GGA-PBEsol run on wurtzite gallium antimonide, under biaxial strain of +3.6% in the (0001) plane finished: strain normal to the (0001) plane = -1.466 %
MACE-MPA-0 (machine-learned potential) run on YZn2 [Fd-3m], lattice parameters set to HfZn2 values finished: shear modulus (Hill average) = 60.46 GPa, Young's modulus (Hill average) = 161.1 GPa, elastic constant C11 = 240.3 GPa, elastic constant C12 = 120.7 GPa, elastic constant C44 = 60.90 GPa, Poisson's ratio (Hill average) = 0.333
PBE+D3(BJ) run on palladium diarsenide (PdAs2) [I4/mmm], under biaxial strain of +2.4% in the (001) plane finished: lattice constant a = 3.060 Å, lattice constant c = 11.10 Å, density = 8.189 g/cm³, mean distance to the nearest neighbour = 2.709 Å, shortest distance from Pd to its first shell of neighbours = 2.709 Å, longest distance from Pd to its first shell of neighbours = 3.060 Å [lab value: unstrained PdAs2 (pyrite, Pa-3): density = 7.94 g/cm³ (298 K)]
r²SCAN run on TaMo2N3 [P-6m2] finished: calculated band gap = 0.00 eV